DFT results

1. corundum (alumina), N substituting for O paired with Cu in an interstitial position (N_O–Cuᵢ), charge +2, spin 1, about C1 symmetry, nucleus: Cu with 5 O at 1.93 to 2.01 Å, 1 N at 1.94 Å and 2 Al at 2.26 to 2.28 Å, part of the defect and with the most spin: DD-PBE0 on HSE06 geometries (remark: not checked against measurements) ⁶³Cu quadrupole coupling constant C_Q 79.8 MHz